Crystal & Functional & Remark & Result \\
\hline
R-3 MgTiO3(01-12) on Cmc21 Si2N2O(110) & r²SCAN+rVV10 with HSE06 band edges & - & band offset VBM(MgTiO3) − VBM(Si2N2O) -0.87 eV; band offset CBM(MgTiO3) − CBM(Si2N2O) -2.25 eV \\
triclinic HfZrO4(101) [baddeleyite (-101)]/monoclinic MgV2O6(001) heterojunction & r²SCAN+rVV10 with HSE06 band edges & - & band offset VBM(HfZrO4) − VBM(MgV2O6) 0.27 eV; band offset CBM(HfZrO4) − CBM(MgV2O6) 1.65 eV \\
tetragonal AlInAs2(100) [zincblende (110)]/tetragonal InGaP2(100) [zincblende (110)] heterojunction & r²SCAN+rVV10 with HSE06 band edges & not checked against measurements & band offset VBM(AlInAs2) − VBM(InGaP2) 0.29 eV; band offset CBM(AlInAs2) − CBM(InGaP2) -0.09 eV \\
I4/mcm Ba3SiO5(110) on R-3m B6O(01-12) & r²SCAN+rVV10 with HSE06 band edges & - & band offset VBM(Ba3SiO5) − VBM(B6O) -1.57 eV; band offset CBM(Ba3SiO5) − CBM(B6O) 0.56 eV \\